First-principles data

compound & symmetry & case & theory & remark & result \\
\hline
amorphous In-Zn mixed oxide with a molar In-to-Zn ratio of 2:1 & - & O atom (bonded to 4 In; to 3 In without the defect; 2.63 Å from the defect) at an O vacancy holding two H (charge +2; as one H on metal and a hydroxyl; the missing O was bonded to 3 In and 1 Zn; nearest metals In at 2.1 Å, In at 2.1 Å, In at 2.6 Å, Zn at 2.9 Å and In at 3.2 Å) & r2SCAN & not checked against measurements; a learned potential made the glass; without the cell's charged background, about 0.2 eV higher per unit of positive charge; with the core hole its sign may differ & O 1s binding energy shift in the initial-state approximation, relative to the O mean in the pristine film 0.31 eV; initial-state O 1s core-level binding energy shift relative to the same atom in the defect-free structure 0.30 eV \\
Ag cluster with 4 atoms on Rh(111) & - & lowest in energy among the flat-lying isomers & PBEsol & - & minimum Ag-Ag interatomic distance in the cluster 2.80 angstrom; shortest adsorbate–Rh(surface) distance 2.69 angstrom; cluster net charge from Bader analysis 0.23 e; total Hirshfeld spin moment of the cluster 0.0 μB; E_adh, frozen free-cluster reference (positive = bound) 6.89 eV \\
amorphous Ga2O3 & - & O atom (neighbours Ga at 1.86 Å (which has 5 O), Ga at 1.92 Å (6 O), Ga at 1.95 Å (5 O)), defect-free, quenched sample 7 & r2SCAN & not checked against measurements; a learned potential made the glass & O 1s binding energy shift in the initial-state approximation, relative to the O mean in the pristine film -0.95 eV \\
cubic yttria & - & Fe(Y) center, yttrium site having 6 oxygen neighbours, mean distance 2.28 Å, excess of spin-up over spin-down worth 4 μB at charge +1 and 5 μB at charge 0 & HISS + one-dimensional multiphonon theory with HSE06 coupling & the host also self-traps holes; such values missed their lab check badly, and real capture can be far faster & hole capture cross section by direct multiphonon emission at room temperature for the defect in charge state 0 1.5e-15 cm² \\
second intermediate in the aqueous cleavage of the Si-Si bond of Si(OH)3-Si(OH)3 (a cluster model of silicon) by HF2⁻ & - & 3 further explicit waters, etchant at 1 mol/L, associative path; at this point: with the bond broken and a new group on the center & B3LYP-D4/C-PCM & - & interatomic distance r(Si-Si) for the bond to the departing group 4.009 angstrom; length of the new Si-F bond 1.613 angstrom; angle between the newly bound group and the leaving group at the reaction center 155 deg \\
SiHCl3 on the Si-terminated (10-12) surface of TaSi2 precovered with 6.5 I/nm² & - & periodic surface cell of 1.53 square nanometres & optB88-vdW//rev-vdW-DF2 & the same calculation in rev-vdW-DF2 missed its lab check on clean surfaces; the surface itself rearranges; an adsorbed state may be short-lived; the search may have missed a lower arrangement of the layer & adsorption energy E_ads (negative = bound) -0.46 eV; weakening of adsorption relative to the clean surface (positive if weaker) 0.05 eV \\
diffusion of the interstitial N along the Σ5 (310)[001] symmetric tilt grain boundary in CsCl-type RuAl & - & - & PBEsol & not checked against measurements & defect segregation energy, E_seg, from the RuAl bulk to the boundary (negative for attraction) -0.69 eV \\
α-aluminum oxide & R-3c, rhombohedral & Tc(Al) center, charge -1, spin 1/2, about C3 symmetry, nucleus: Al with 6 O at 1.84 to 2.02 Å, 2.76 Å from the atom with the most spin, mean of 3 alike & DD-PBE0 on HSE06 geometries & the isotropic part lacks core polarization & isotropic ²⁷Al HFCC 1.05 MHz; axial part b of the aluminum-27 hyperfine interaction (A∥ = A_iso + 2b) 0.69 MHz \\
interstitial H in amorphous In-Ga oxide (In:Ga = 3:1) & - & 180-atom sample no. 8, Fermi level at the conduction band minimum, against ½H2 & DD-PBE0 & a learned potential made the glass; the activation energy is too high, to judge by measurements & formation plus migration energy for long-range diffusion, from the lowest-energy site, charge state +1 0.18 eV \\
cleavage of the Ge-H bond of GeH2(SiH3)-H (a cluster model of SiGe) by OH⁻ with N(CH3)4⁺ in aqueous solution & - & 3 extra explicit H2O, [preassociated etchant] = 1 M, direct route, no adduct & ωB97M-V/C-PCM//B3LYP-D4 & this method missed its lab check; in ωB97M-V/SMD it lies below a neighboring minimum, so is no barrier from that side & Gibbs free energy change from the isolated reactants to the second transition state (hydrogen transfer) at 25 °C 95.6 kJ/mol \\
out-diffusion of N at the ferromagnetically ordered Co(0001) surface & - & N coverage 4.2 atoms/nm² (2 per cell), most weakly bound atom moving from its most stable subsurface site (depth ≤ 2.15 Å) to its most stable surface site, the rest staying adsorbed & RPBE on rescaled rev-vdW-DF2 geometries & not checked against measurements; a lower route may have been missed & overall barrier height excluding zero-point energy 0.43 eV \\
CH3 on the Al/Co-terminated (110) surface of CoAl at an initial CO coverage of 6.6 nm⁻² & - & periodic surface cell of 0.91 square nanometres & RPBE//rev-vdW-DF2 & the same calculation in rev-vdW-DF2 missed its lab check on clean surfaces & adsorption energy E_ads (negative = bound) -1.14 eV; weakening of adsorption relative to the clean surface (positive if weaker) 0.56 eV \\
bare Ni(111) & - & ordered monolayer of the phosphonic acid C11H25O4P (R-PO(OH)2 → RPO3H* + ½ H2, R = 11-hydroxyundecyl), 3.85 molecules per nm², 1 per cell & BEEF-vdW on rev-vdW-DF2 geometries & this kind of calculation missed its lab check; such changes were mostly too negative & ΔΦ -1.50 eV \\
pre-reaction complex of the gas-phase ligand exchange RhCl(CO)2 + Ga(CH3)3 → Rh(CH3)(CO)2 + Ga(CH3)2Cl & - & spin-zero state & r2SCAN-D4//ωB97X-D3(BJ) & not checked against measurements & H_rel (298 K, separated reactants as zero) -127.2 kJ/mol \\
amorphous In-Zn mixed oxide with a molar In-to-Zn ratio of 1:1 & - & In atom (neighbours O at 2.06, 2.11, 2.14, 2.26 and 2.38 Å; nearest metal In at 3.37 Å; 3.55 Å from the defect) at an O vacancy (charge +2; the missing O was bonded to 4 In; nearest metals In at 2.3 Å, In at 2.5 Å, In at 2.7 Å, In at 2.8 Å and Zn at 3.1 Å) & r2SCAN ΔSCF & not checked against measurements; a learned potential made the glass; includes a lasting rearrangement of the glass; without the cell's charged background, about 0.2 eV higher per unit of positive charge & In 3d XPS binding energy shift vs. the mean over In atoms in the defect-free film 0.51 eV \\
CHC overlayer on the Al/Cu-terminated θ-CuAl2(101) surface & - & periodic surface cell of 1.41 square nanometres & rev-vdW-DF2 & - & Φ(θ = 0.7 nm⁻²) 4.46 eV; Bader net charge per adsorbed species (mean) at 0.7/nm² -2.49 e; Φ(θ = 2.8 nm⁻²) 4.18 eV; Bader net charge per adsorbed species (mean) at 2.8/nm² -2.60 e; Φ(θ = 4.3 nm⁻²) 4.02 eV; Bader net charge per adsorbed species (mean) at 4.3/nm² -2.47 e \\
monoclinic hafnia & - & nearest-neighbor La(Hf)–S(O) pair, charge 0, spin 1/2, on the O site with 3 Hf at a mean 2.08 Å, about C1 symmetry, nucleus: Hf with 7 O at 2.05 to 2.26 Å and 1 S at 2.74 Å, 2.74 Å from the atom with the most spin & HSE06 & this charge is never the stable one; the isotropic part lacks core polarization & ¹⁷⁷Hf HFC principal value A_ii (lowest in magnitude) -10.3 MHz; ¹⁷⁷Hf HFC principal value A_ii (second largest in magnitude) -11.0 MHz; principal component of A(¹⁷⁷Hf) with the largest absolute value -11.6 MHz \\
Si (silicon) & Fd-3m, cubic & interstitial Pd at the Frank partial of interstitial type, Burgers vector 1/3⟨111⟩, line along ⟨110⟩, fault plane (111), core structure: 5/7 ring, with every atom fourfold, one defect per 15.4 Å of line & r2SCAN & - & shortest interatomic distance from Pd in the bulk crystal (charge state 0) 2.46 angstrom; Löwdin partial charge of Pd in the bulk for the 0 charge state 0.43 e; V_rel in bulk (charge state 0) 7.8 Å³ \\
reaction Hf(CpH)(NH2)Cl* → Hf(NH2)Cl* + CpH* on Hf/N-terminated HfN(100) & - & - & optB88-vdW//rev-vdW-DF2 & this method puts whole depositions too far uphill & energy change of the surface reaction, each species adsorbed on its own 0.33 eV \\
tetragonal germania & - & Y(Ge) center, charge +1, spin 1, about C2v symmetry, nucleus: O with 2 Ge at 1.94 to 1.98 Å and 1 Y at 2.32 Å, with the most spin, mean of 2 alike & HSE06 & - & ¹⁷O hyperfine coupling (A_xx + A_yy + A_zz)/3 -26.7 MHz; A_dip(¹⁷O) (A∥ = A_iso + 2A_dip) -62.5 MHz; quadrupolar coupling constant χ of oxygen-17 -12.3 MHz; η_EFG 0.69; net unpaired spin inside the atomic Voronoi polyhedron 0.823 electrons; s-orbital spin population in the atom's PAW sphere 0.013 electrons \\
Ge(110), with one H on each top Ge atom & - & etch step (*Ge)(*GeH)2Ge• + SF4(g) → (*Ge)(*GeH)2GeF + SF3(g) (the dangling bond taking F from SF4), 1.36 nm² cell & HSE06-D3(BJ)//r2SCAN+rVV10 & not checked against measurements; a structure isn't fully relaxed; its electronic state is in doubt & energy required to desorb the volatile reaction product 0.25 eV \\
gas-phase dissociative electron attachment e⁻ + AsMe2(NEt2) → AsMe(NEt2) + CH3⁻ & - & - & PBE0-D3(BJ)//ωB97X-D3(BJ) & not checked against measurements & thermodynamic threshold energy at 0 K 2.58 eV \\
Q³ α-cristobalite SiO2(101) surface (4.9 SiOH nm⁻²) & - & band of the antisymmetric C-H stretch of CH3 bonded to N (the lower in wavenumber of 2 such; 7 modes per cell) at the reacting site after the step O-H* + Mo(NMe2)4 → O-Mo(NMe2)3* + HNMe2, slab model with a cell area of 1.6 nm² & r2SCAN+rVV10 & not checked against measurements; the product may have lower forms & surface-normal component of the infrared intensity per cell 160 km/mol \\
Cu (copper) & Fm-3m, cubic & kink in the step along [011] on the (100) surface, using the kinked (29 -5 3) surface without reconstruction, kink separation 10.1 Å, terraces of width 9.1 Å & LDA on rescaled PBEsol geometries & the same calculation in r2SCAN+rVV10 missed its lab check; not converged with the slab's thickness or the k-mesh & inverse linear density of thermal kinks estimated at 25 °C with no kink–kink interaction 62 nm; inverse linear density of thermal kinks estimated at 200 °C with no kink–kink interaction 6.5 nm \\
antipolar orthorhombic (Pbca) HfO2 co-doped with 6.25 cat.% Mg and 12.5 cat.% Nb & - & cell and ions relaxed to zero stress, single Hf26Nb4Mg2O64 SQS cell & HSE06 on r2SCAN+rVV10 geometries & not checked against measurements & calculated band gap (counting any defect levels) 4.07 eV \\
AlSb (aluminum antimonide) & F-43m, cubic & recoiling Al atom, individual trajectory, 144-atom cell, T = 0 K, struck atom bound to 4 Sb atoms and given 14.3 eV of kinetic energy, directed about 3° from [100] and 53° from the direction of a bonding partner, Sb atom 4.7 Å forward along the recoil axis at a lateral offset of 2.0 Å & r2SCAN molecular dynamics & - & time to peak potential energy 178.3 fs; distance of the primary knock-on atom (PKA) from its initial position when the potential energy is highest 3.94 angstrom; Al–Al distance of closest approach in the simulation cell 2.06 angstrom; d_min(Al–Sb) reached in the cell 2.06 angstrom; Sb–Sb distance of closest approach in the simulation cell 3.20 angstrom \\
clean (110) surface of W & - & reaction CoCp2 → Co(C5H5)* + C5H5* (dissociative adsorption), 1.13 nm² simulation cell & r2SCAN+rVV10 & the saddle covers only a later part of the step & zero-point-energy correction to E_a (intermediate as reference) -0.06 eV; change in the transition-state energy on including ZPE, versus separated reactants -0.11 eV \\
one-third dissociated H2S monolayer on zinc-blende ZnS(110) (one molecule per surface Zn, fragments SH and H) & - & band of the bend of SH bonded to Hf and Zn (the highest in wavenumber of 4 such; one mode per cell) at the reacting site after the step S-H* + HfCl4 → S-HfCl3* + HCl, slab model with a cell area of 1.2 nm² & r2SCAN+rVV10 & the product may have lower forms & harmonic frequency 654 cm-1; harmonic vibrational frequency upon H-to-D isotopic substitution 475 cm-1 \\
gallium vacancy in the vicinity of the interface between a pseudomorphic Al0.25Ga0.75N layer and GaN(0001) & - & 4.2 Å into the GaN from interface 2 (N-face (000-1) GaN against Al0.25Ga0.75N), site bonded to 4 N & HISS & one site in one model; the defect moves or rebonds away from this site; includes a wider rearrangement of the stack; a broken-symmetry spin state; the same calculation in HSE06 missed its lab check & defect effective U parameter centered on charge state +2 -1.23 eV \\
(010) 180° domain wall in orthorhombic Pca21 Hf0.964La0.018Ta0.018O2 & - & Pbca-type wall with reversal of the tetragonal pattern, polar layer facing polar layer, one random supercell of 168 sites & HSE06 on r2SCAN+rVV10 geometries & not checked against measurements & σ_DW -11 mJ/m² \\
sinoite (disilicon dinitride oxide) & - & Bi(Si) center, charge 0, spin 1/2, about C1 symmetry, nucleus: Bi with 1 O at 2.10 Å and 3 N at 2.10 to 2.12 Å, part of the defect, 2.1 Å from the atom with the most spin & HSE06 & the isotropic part lacks core polarization & smallest-magnitude principal value of the ²⁰⁹Bi hyperfine tensor 19499 MHz; ²⁰⁹Bi hyperfine coupling, principal component of middle absolute value 19654 MHz; ²⁰⁹Bi A_zz (principal hyperfine value of largest magnitude) 19812 MHz \\
NiSi (nickel monosilicide) & Pnma, orthorhombic & Be diffusion via vacancies, substitutional on the Si site, paired with a Si vacancy, b < a < c setting & optB86b-vdW on r2SCAN geometries & not checked against measurements; activation energies built on it missed their lab check & E_m along [010] 0.92 eV; upper-bound activation energy for migration in three dimensions 1.47 eV; E_saddle,max (solute hops) − E_min (solute–vacancy pair) 0.92 eV \\